According to r²SCAN+rVV10, tetrakis(dimethylamido)hafnium adsorbed on a full inhibitor layer of acetic acid (bound by AcOH + OH* → C2H3O2* + H2O; 6.7 per nm²), less one molecule per cell, on OH-terminated amorphous HfO2 (6.7 OH nm⁻²) (1.19 nm² periodic slab model) (remark: one patch of a glass that a learned potential made) has a closest approach of the molecule's Hf to any inhibitor O atom of 2.23 Å, a height of the precursor Hf atom above the topmost heavy atom of the undisturbed layer of 0.6 Å and a net Bader charge of the adsorbed molecule of 0.03 e.